DFT results

Crystal  Space group  Theory  Volume [Å³ per atom]
CaFO₃V  Pnma  DFT (r2SCAN)  12